tetragonal Pd9Ni2Au (P4/mmm), under 6 GPa
functional: DFT-PBEsol
change in volume: -2.734 %

Sc3Ag3VTe8 (R-3m), at 6 GPa
functional: DFT-PBEsol
change in volume: -8.754 %

PdNi5Te6Se2 (R3m), at 0.5 GPa
functional: DFT-r2SCAN
change in volume: -0.566 %

Al3B5N8 (P-6m2), at 8 GPa
functional: r2SCAN+D3(BJ)
change in volume: -16.37 %